Calculated properties

PBEsol predicts that the (100) surface of Co3Ni8 (C2/m) (3.8 Å film) has a surface formation energy of 2.82 J/m2.

r2SCAN gives the (101) surface of CsAlTe2 (I4/mcm) (13.9 Å film) a surface formation energy of 0.24 J/m2.

PBEsol predicts that an orthorhombic Si3C2Ge(100) slab (Pmn21) (d_slab = 4.7 Å) has a surface formation energy of 1.99 J/m2.

optB88-vdW gives a tetragonal La4YIn5(110) slab (P4/mmm) (d_slab = 10.8 Å) (remark: doubtful: it includes the strain energy of another functional's geometry) a surface formation energy of 0.92 J/m2.